Compound & Space group & Functional & Static index of refraction (electronic only) & Clamped-ion dielectric permittivity ε(∞) & n at 589 nm & Abbe value & E$_{onset}$ (direct absorption, α = 1/μm) [eV] & Computed energy difference ΔE (absorption onset minus band gap) [eV] \\
\hline
SrY2S4 & Fd-3m & r2SCAN+rVV10 shifted to the HSE06 gap & 2.15 & 4.64 & 2.25 & 17 & 3.81 & 0.30 \\